With rev-vdW-DF2, we obtain for CCH2CH2C* dissociation to CCH2CHC* + H* at the (111) surface of iridium a TS C···H distance (bond cleavage) of 1.63 angstrom, a ν‡ (magnitude of the imaginary frequency, fixed slab) of 754 cm^-1, a q_ads(TS), net Bader charge of -0.52 e and a ZPE correction to the forward barrier of -0.15 eV.

Calculations on the reaction CH2NCCH* → CHCNCH* + H* on Al/Co-terminated CoAl(110) with rev-vdW-DF2 yield a TS C···H distance (bond cleavage) of 1.55 angstrom, a ν‡ (magnitude of the imaginary frequency, fixed slab) of 734 cm^-1, a q_ads(TS), net Bader charge of -1.76 e and a ZPE correction to the forward barrier of -0.15 eV.

Calculations on CH3CH(CH3)NCCH3(ads) → CH3C(CH3)NCCH3(ads) + H(ads) on Si-terminated CoSi2(111) with rev-vdW-DF2 yield a TS C···H distance (bond cleavage) of 1.61 angstrom, a ν‡ (magnitude of the imaginary frequency, fixed slab) of 673 cm^-1, a q_ads(TS), net Bader charge of -1.49 e and a ZPE correction to the forward barrier of -0.19 eV.

With rev-vdW-DF2, we obtain for the surface reaction HCO* → CO* + H* on the Al-terminated γ-TiAl(110) surface a TS C···H distance (bond cleavage) of 1.55 angstrom, a ν‡ (magnitude of the imaginary frequency, fixed slab) of 806 cm^-1, a q_ads(TS), net Bader charge of -2.19 e and a ZPE correction to the forward barrier of -0.15 eV.

Calculations on HCO(ads) → CO(ads) + H(ads) on Si-terminated Mo3Si(110) with rev-vdW-DF2 (remark: the saddle is mainly another motion than the bond's breaking) yield a TS C···H distance (bond cleavage) of 1.16 angstrom, a ν‡ (magnitude of the imaginary frequency, fixed slab) of 203 cm^-1, a q_ads(TS), net Bader charge of -0.40 e and a ZPE correction to the forward barrier of -0.05 eV.

Calculations on the reaction cyclo[C(CH2CH3)(O)CHCHCHCHCH]* → cyclo[C(CH2CH3)(O)CCHCHCHCH]* + H* on Mo(321) with rev-vdW-DF2 yield a TS C···H distance (bond cleavage) of 1.69 angstrom, a ν‡ (magnitude of the imaginary frequency, fixed slab) of 1081 cm^-1, a q_ads(TS), net Bader charge of -1.80 e and a ZPE correction to the forward barrier of -0.17 eV.

With rev-vdW-DF2, we obtain for CH3CHOH* dissociation to CH2CHOH* + H* at the (111) surface of rhodium a TS C···H distance (bond cleavage) of 1.50 angstrom, a ν‡ (magnitude of the imaginary frequency, fixed slab) of 852 cm^-1, a q_ads(TS), net Bader charge of -0.03 e and a ZPE correction to the forward barrier of -0.15 eV.

With rev-vdW-DF2, we obtain for CH2CC* dissociation to CHCC* + H* at the (111) surface of copper a TS C···H distance (bond cleavage) of 1.76 angstrom, a ν‡ (magnitude of the imaginary frequency, fixed slab) of 1022 cm^-1, a q_ads(TS), net Bader charge of -0.96 e and a ZPE correction to the forward barrier of -0.18 eV.

Calculations on the surface reaction CH3CNCH3* → CH3NCCH2* + H* on the Si-terminated MnP-type RhSi(011) surface (axes b < a < c) with rev-vdW-DF2 yield a TS C···H distance (bond cleavage) of 1.62 angstrom, a ν‡ (magnitude of the imaginary frequency, fixed slab) of 1164 cm^-1, a q_ads(TS), net Bader charge of -0.95 e and a ZPE correction to the forward barrier of -0.16 eV.

Calculations on CH3CHOH* dissociation to CH2CHOH* + H* at the (111) surface of nickel with rev-vdW-DF2 yield a TS C···H distance (bond cleavage) of 1.46 angstrom, a ν‡ (magnitude of the imaginary frequency, fixed slab) of 879 cm^-1, a q_ads(TS), net Bader charge of -0.19 e and a ZPE correction to the forward barrier of -0.19 eV.

Calculations on H loss from cyclic CCHCHCHCHCH* to cyclic CCCHCHCHCH* and adsorbed H on Al-terminated Al3Ti(110) with rev-vdW-DF2 yield a TS C···H distance (bond cleavage) of 1.63 angstrom, a ν‡ (magnitude of the imaginary frequency, fixed slab) of 777 cm^-1, a q_ads(TS), net Bader charge of -1.96 e and a ZPE correction to the forward barrier of -0.21 eV.

With rev-vdW-DF2, we obtain for Ru(CH2CHCHCH2)* dissociation to Ru(CH2CHCCH2)* + H* at the (10-15) surface of ruthenium a TS C···H distance (bond cleavage) of 1.54 angstrom, a ν‡ (magnitude of the imaginary frequency, fixed slab) of 795 cm^-1, a q_ads(TS), net Bader charge of -0.36 e and a ZPE correction to the forward barrier of -0.18 eV.

With rev-vdW-DF2, we obtain for the decomposition of chemisorbed or physisorbed CH2 to surface-bound CH and H on Al/Rh-terminated RhAl(110) a TS C···H distance (bond cleavage) of 1.68 angstrom, a ν‡ (magnitude of the imaginary frequency, fixed slab) of 715 cm^-1, a q_ads(TS), net Bader charge of -0.88 e and a ZPE correction to the forward barrier of -0.11 eV.

With rev-vdW-DF2, we obtain for N(CH3)3* dissociation to CH3N(CH2)CH3* + H* at the (0001) surface of cobalt a TS C···H distance (bond cleavage) of 1.52 angstrom, a ν‡ (magnitude of the imaginary frequency, fixed slab) of 1009 cm^-1, a q_ads(TS), net Bader charge of -0.15 e and a ZPE correction to the forward barrier of -0.17 eV.

With rev-vdW-DF2, we obtain for the decomposition of chemisorbed or physisorbed Ir(CH2CHCH2) to surface-bound Ir(CH2CHCH) and H on Al/Ir-terminated IrAl(110) a TS C···H distance (bond cleavage) of 1.61 angstrom, a ν‡ (magnitude of the imaginary frequency, fixed slab) of 698 cm^-1, a q_ads(TS), net Bader charge of -0.90 e and a ZPE correction to the forward barrier of -0.15 eV.

With rev-vdW-DF2, we obtain for the reaction CHNH* → CNH* + H* on Si-terminated C54-TiSi2(111) a TS C···H distance (bond cleavage) of 1.74 angstrom, a ν‡ (magnitude of the imaginary frequency, fixed slab) of 960 cm^-1, a q_ads(TS), net Bader charge of -2.12 e and a ZPE correction to the forward barrier of -0.19 eV.